When a (100) slab of AlRu$_3$Sc$_2$ (space group Cmmm, orthorhombic) (4.3 Å film) is calculated with rev-vdW-DF2 (remark: doubtful: it includes the strain energy of another functional's geometry), the surface energy is 2.21 J/m2.

We ran LDA on Pd$_2$TiSc (space group P4/mmm, tetragonal) and found that its density of states within about 0.4 eV of the Fermi level is 1.171 states/eV per atom.

We ran HSE06 on a (100) slab of LiRbBr$_2$ (space group P4/nmm, tetragonal) (10.0 Å film) and found that its surface energy is 0.14 J/m2.

We ran PBEsol on the (100) surface of ThAu2Si2 (space group I4/mmm) (6.5 Å film) and found that its density of states within about 0.2 eV of the Fermi level is 0.544 states/eV per atom.

We ran HSE06 on Zr$_{\mathrm{Sn}}^{0}$ in Sn$_2$AlZr$_5$ (space group C2/c, monoclinic) (32-atom cell) and found that its density of states within about 0.4 eV of the Fermi level is 0.695 states/eV per atom.

When a (10$\bar{1}$1) slab of NiFe$_4$ (space group R$\bar{3}$m, rhombohedral) (8.4 Å film) is calculated with BEEF-vdW (remark: doubtful: it includes the strain energy of another functional's geometry), the surface energy is 2.26 J/m2.

When Re substituting for Mg in Mg2C3 (space group Pnnm) (6.25% Re) is calculated with HSE06, the calculated widest gap near the Fermi level is 0.734 eV, the calculated gap between filled and empty levels is 0.734 eV, the net spin moment of the cell is 1 μB and the largest spin moment on one atom is 0.404 μB.

When ZrRhPdAl (space group I-4m2) is calculated with PET-OMat-S (machine-learned potential), the formation energy is -0.85 eV/atom.